Simulation summary

* zinc-blende CdTe [F-43m]: HSE calculated Eg^dir 1.365 eV [lab value: band gap = 1.44 eV (298 K)]
* indium gallium aluminum arsenide InGa2Al3As6 [Cm, No. 8]: HSE06@PBE calculated Eg^dir 1.383 eV
* InAlAsP [Pmm2]: HSE calculated Eg^dir 1.905 eV
* In4Se3S [P3m1, No. 156]: HSE06@PBE calculated Eg^dir 0.988 eV